r2SCAN with HSE06 band edges gives an O-on-F antisite (OF) in Al7FO16Sr6 [No. 122] (remark: further charges may be stable) a zero-phonon line for hole capture in charge state -1 of 3.14 eV, a lattice reorganization energy λ (h⁺ capture, initial q = -1) of 1.45 eV, an avg. phonon energy (h⁺ capture at q = -1) of 39 meV, a classical barrier for nonradiative hole capture in charge state -1 of 0.49 eV, a free-to-bound emission peak (radiative hole capture, initial q = -1) of 1.69 eV and an emission linewidth at 300 K for hole capture by the -1 charge state of 0.70 eV.

r2SCAN with HSE06 band edges predicts that O vacancy in Ca2Zr3O8 [C2/m] (site 4i at 0.4 0 0.57) (remark: further charges may be stable) has a zero-phonon line for hole capture in charge state +1 of 3.48 eV, a lattice reorganization energy λ (h⁺ capture, initial q = +1) of 1.19 eV, an avg. phonon energy (h⁺ capture at q = +1) of 51 meV, a lower bound on the Huang–Rhys factor S for hole capture in charge state +1 of 23.4, a classical barrier for nonradiative hole capture in charge state +1 of 1.12 eV and a free-to-bound emission peak (radiative hole capture, initial q = +1) of 2.30 eV.

r2SCAN with HSE06 band edges gives a Mg-on-Cu substitution (MgCu) in 2H-CuO2Y a zero-phonon line for hole capture in charge state 0 of 2.51 eV, a lattice reorganization energy λ (h⁺ capture, initial q = 0) of 0.76 eV, an avg. phonon energy (h⁺ capture at q = 0) of 54 meV, a classical barrier for nonradiative hole capture in charge state 0 of 1.00 eV, a free-to-bound emission peak (radiative hole capture, initial q = 0) of 1.75 eV and an emission linewidth at 300 K for hole capture by the 0 charge state of 0.54 eV.

r2SCAN with HSE06 band edges gives a Ba-on-La antisite (BaLa) in Ba2LaO6Sb [No. 148] a zero-phonon line for electron capture in charge state 0 of 4.74 eV, a Franck-Condon shift d_FC for capture of an electron by a center of charge 0 of 1.40 eV, a ⟨ħω⟩ (e⁻ capture, initial q = 0) of 50 meV, a lower bound to the Huang-Rhys S factor for electron capture at a centre in charge state 0 of 27.9, a classical ΔE_b for nonradiative electron capture at charge 0 of 1.98 eV and a peak emission energy E_em for electron capture at charge 0 (if radiative) of 3.33 eV.

HSE06 predicts that Sc on C's site in 4H-SiC [P63mc] (site 2b at 1/3 2/3 0.44) (remark: further charges may be stable) has a zero-phonon line for hole capture in charge state -1 of 2.94 eV, a lattice reorganization energy λ (h⁺ capture, initial q = -1) of 0.48 eV, an avg. phonon energy (h⁺ capture at q = -1) of 46 meV, a lower bound on the Huang–Rhys factor S for hole capture in charge state -1 of 10.4, a classical barrier for nonradiative hole capture in charge state -1 of 3.15 eV and a free-to-bound emission peak (radiative hole capture, initial q = -1) of 2.46 eV.

r2SCAN with HSE06 band edges predicts that K on Ba's site in Ba2CaC6O6N6 [R-3] (remark: further charges may be stable) has a zero-phonon line for electron capture in charge state 0 of 4.61 eV, a Franck-Condon shift d_FC for capture of an electron by a center of charge 0 of 1.19 eV, a ⟨ħω⟩ (e⁻ capture, initial q = 0) of 109 meV, a classical ΔE_b for nonradiative electron capture at charge 0 of 2.45 eV, a peak emission energy E_em for electron capture at charge 0 (if radiative) of 3.42 eV and a full width at half maximum of the emission band at 300 K for electron capture at charge 0 of 0.86 eV.

r2SCAN+rVV10 with HSE06 band edges predicts that a Cd-on-Se antisite (CdSe) in CdMgSe2 [No. 160] (3a (0, 0, 0.88)) has a zero-phonon line for hole capture in charge state +1 of 1.42 eV, a lattice reorganization energy λ (h⁺ capture, initial q = +1) of 0.66 eV, an avg. phonon energy (h⁺ capture at q = +1) of 13 meV, a lower bound on the Huang–Rhys factor S for hole capture in charge state +1 of 52.8, a classical barrier for nonradiative hole capture in charge state +1 of 0.22 eV and a free-to-bound emission peak (radiative hole capture, initial q = +1) of 0.76 eV.

r2SCAN with HSE06 band edges gives a Mg-on-Ga substitution (MgGa) in zinc gallium sulfide [No. 111] (remark: further charges may be stable) a zero-phonon line for electron capture in charge state 0 of 2.50 eV, a Franck-Condon shift d_FC for capture of an electron by a center of charge 0 of 0.53 eV, a ⟨ħω⟩ (e⁻ capture, initial q = 0) of 26 meV, a lower bound to the Huang-Rhys S factor for electron capture at a centre in charge state 0 of 20.4, a classical ΔE_b for nonradiative electron capture at charge 0 of 1.83 eV and a peak emission energy E_em for electron capture at charge 0 (if radiative) of 1.97 eV.